First-principles data

half-Heusler TiFeSb was studied in DFT-PBEsol, where its net magnetic moment μ equals 0.32 μB/atom.
Within DFT (r2SCAN), perovskite-type Mn4C (space group Pm-3m) is found to have a net magnetic moment μ of 2.82 μB/atom.
Within DFT-PBE, MnGa2Ge (space group P42/mnm) is found to have a net magnetic moment μ of 0.00 μB/atom.
Cr3MnSi4 (space group R3) was studied in DFT (LDA) (remark: doubtful), where its net magnetic moment μ equals 0.10 μB/atom.
Within PW91, Ta3Co8Al (space group R3m) (at 10 GPa) (remark: doubtful: the result may have an error that comes from the set-up or the analysis) is found to have a net magnetic moment μ of 0.00 μB/atom.
Within DFT (r2SCAN), CoCu (space group P-6m2) is found to have a net magnetic moment μ of 0.89 μB/atom.
BaMnPb2 (space group I4/mmm) was studied in DFT-PBEsol, where its net magnetic moment μ equals 0.00 μB/atom.
Within WC, Fe2CoNi (space group P4/mmm) ((001)-plane biaxial strain: +2%) is found to have a net magnetic moment μ of 1.93 μB/atom.
W3ReSe8 (space group P-6m2) (+1.6% uniaxial deformation along [11-20], cell otherwise fixed) was studied in DFT (LDA), where its net magnetic moment μ equals 0.00 μB/atom.
Within DFT-PBEsol, NbCr2MoP4 (space group Pm) (6 GPa) is found to have a net magnetic moment μ of 0.22 μB/atom.
Within PBE+U, Cs2Mn4O9 (space group I-42d) is found to have a net magnetic moment μ of 0.80 μB/atom.
Within DFT (r2SCAN), Cs3CoF5 (space group P4/mbm) is found to have a net magnetic moment μ of 0.33 μB/atom.